First-principles data

[DFT-PBEsol] cubic TiCoBi in F-43m, #216: average volume per atom = 17.5 Å³ per atom
[PBE+U] Rb2Ni3Ge5O14 in P-1: largest local magnetic moment (spin contribution) = 1.790 μ_B
[DFT-PBE] tin(II) iodide (SnI2), ultrathin sheet, lattice fixed to that of PbI2: ionisation energy = 6.11 eV
[HSE06@PBE] moissanite-6H (silicon carbide), (0001) biaxial strain, ε = -1%: calculated minimum direct band gap = 4.148 eV [experimental value: unstrained SiC (3C, F-43m): smallest direct gap = 5.8 eV (X5v-X1c critical point transition, assigned with band calculation, reflectivity)]
[HSEsol] trigonal Sc2GaN3 in P-3m1, #164: calculated energy band gap = 1.82 eV
[DFT-PBEsol] rhombohedral PbSi5N8 in R-3m, #166, (0001)-plane biaxial strain: +4.5%, cell clamped out of plane (remark: without LO-TO splitting): ω_max(Γ) = 762 cm⁻¹
[DFT-PBEsol] Cd2PI in R3m, +1.5% biaxial strain in the (0001) plane, other dimensions held: lowest optical phonon frequency at Γ (imaginary shown as negative) = 34.22 cm⁻¹
[DFT (r2SCAN)] orthorhombic RbNb2O5 in Cmmm, #65: average volume per atom = 12.8 Å³ per atom